Simulation summary

Formula & Space group & Functional & Result & measured \\
\hline
Cs2RbYH5F & I4mm & DFT-r2SCAN & net magnetization 0.00 Bohr magnetons per atom & - \\
monoclinic Ti$_7$Cl$_{16}$ & P2$_1$/c & r²SCAN+U & shear elastic modulus 10 GPa; modulus of elasticity 25 GPa & - \\
monoclinic MoScMgNaO$_6$ & C2 & DFT-HSE06 & calculated electronic band gap 3.83 eV & - \\
zinc-blende ZnS & F-43m & HSE06+D3 & heat of formation -0.96 eV per atom & formation enthalpy = -205.98 kJ/mol, or -1.0674 eV/atom (298 K, more stable of two crystalline forms) \\
Pb7Bi3Te8 & P-3m1 & DFT-r2SCAN & cell volume per atom 34.7 Å³ per atom & - \\
monoclinic HfC$_2$O$_6$ & P2$_1$/c & DFT-r2SCAN & theoretical density 4.31 g cm⁻³; E$_{hull}$ (compound itself excluded from the hull) 13 meV per atom; cohesive energy E$_c$ 6.46 eV per atom & - \\
orthorhombic LaNaSiO$_4$ & Pnma & PBEsol, at the ground state's structure & Ce(III) 5d level depth below E$_C$ (est.) 0.07 eV & - \\
orthorhombic CsBO$_2$ & Pnma & DFT-HSE06 & calculated minimum direct band gap 5.48 eV & - \\
Mg3Zn2O5 & I4/mmm & DFT-r2SCAN & bulk elastic modulus 177 GPa & - \\
triclinic Li$_3$Cu(C$_6$H$_4$O$_3$N)$_4$·4H$_2$O & P1 & r²SCAN+D4 & shear elastic modulus 6 GPa; modulus of elasticity 16 GPa & - \\
monoclinic Al$_5$Ga$_3$O$_{12}$ & C2/m & DFT-HSE06 & heat of formation -2.69 eV per atom & - \\
monoclinic Ru$_6$Ta$_6$AsTe$_{23}$ & Cm & DFT-r2SCAN & cell volume per atom 27.2 Å³ per atom & - \\